compound & system & theory & remark & energy of segregation from the centre of the film (negative if favourable) [eV per Zn] \\
\hline
unsupported 6-cation-layer (001) slab cleaved from ferroelectric o-Hf0.5Zr0.5O2 (Pca21) & polar axis c, Hf and Zr in alternate planes, 1×2 cell, with 2 × (OH⁻ added on the positive face and H⁺ added on the negative face), doped with 1 Zn for Hf and 1 O vacancy per 53 Å² cell, dopants in the outermost cation layer at the polarization's positive face & r2SCAN+rVV10 & this method missed its lab check; the doped film is only metastable; the doped film is only metastable with the dopants in the middle; includes a rearrangement of a face with the dopants in the middle & -0.910 \\
M-phase (P21/c) ZrO2 (-111) film with 6 layers of metal ions and vacuum on both sides & bare, doped with 1 Zn for Zr and 1 O vacancy per 44 Å² cell, dopants in the outermost cation layer & r2SCAN+rVV10 & this method missed its lab check & -1.847 \\